Q: What does RPBE//rev-vdW-DF2 give for N adatom on Mo(110) precovered with 1.7 C6H6 per nm² (periodic surface cell of 1.75 square nanometres) (remark: the same calculation in rev-vdW-DF2 missed its lab check on clean surfaces; the clean surface's cell may differ in width)?
A: The change in adsorption energy from the clean surface (positive if weaker) is 0.05 eV.

Task: estimate the r2SCAN+rVV10//rev-vdW-DF2 result for CH3O adsorbed on Ir(111) precovered with 1.9 hfac per nm² (1.61 nm² cell, hfac: hexafluoroacetylacetonate) (remark: the same calculation in rev-vdW-DF2 missed its lab check on clean surfaces; the clean surface's cell may differ in width).
Answer: change in adsorption energy from the clean surface (positive if weaker) -0.06 eV

Q: What does optB88-vdW//rev-vdW-DF2 give for atomic H adsorbed on Ru(0001) precovered with 1.9 cod per nm² (1.59 nm² cell, cod: 1,5-cyclooctadiene) (remark: the same calculation in rev-vdW-DF2 missed its lab check on clean surfaces; the clean surface's cell may differ in width)?
A: The change in adsorption energy from the clean surface (positive if weaker) is 0.16 eV.

Q: What does RPBE//rev-vdW-DF2 give for CH3O adsorbed on a (111) rhodium surface already carrying 1.9 acetylacetonate groups per square nanometer (1.57 nm² cell, acac: acetylacetonate) (remark: the same calculation in rev-vdW-DF2 missed its lab check on clean surfaces; the clean surface's cell may differ in width)?
A: The change in adsorption energy from the clean surface (positive if weaker) is 0.08 eV.

Task: estimate the RPBE//rev-vdW-DF2 result for SiH2I2 adsorbed on Si-terminated NiSi2(111) precovered with 15.6 Ni per nm² (1.15 nm² cell) (remark: the same calculation in rev-vdW-DF2 missed its lab check on clean surfaces; an adsorbed state may be short-lived; it may split as it lands; it binds differently on the clean surface).
Answer: change in adsorption energy from the clean surface (positive if weaker) -1.54 eV